Crystal; Functional; Log10 of the forward rate constant in s⁻¹ (200 °C); Log10 of the forward rate constant in s⁻¹ (300 °C); Log10 of the forward rate constant in s⁻¹ (400 °C); Log10 of the backward rate constant in s⁻¹ (300 °C, per site at unit coverages)
the reaction Hf(NH2)CpCl* → Hf(NH2)(Cp)* + Cl* on Hf/N-terminated HfN(100); harmonic transition-state theory on RPBE//rev-vdW-DF2; 7.2; 8.1; 8.8; 7.1